DFT results

According to RPBE, O at a vacancy of Pt near Pt on Al's site in Al₃Pt₂ (P-3m1) (single substitution at one Al site, Wyckoff 2d) (remark: not checked against measurements) has a formation energy relative to that of interstitial O next to a vacancy of Al, vacancy on the 2d Al site of -0.63 eV.